compound  system  method  remark  net Bader charge of H [e]
V_O filled by one H in amorphous In-W-O, In:W = 5:1  charge 0, with H bonded to In at 1.75 Å, In at 2.34 Å, and 2.55 Å from the nearest O  DFT (r2SCAN)  a learned potential made the glass  -0.41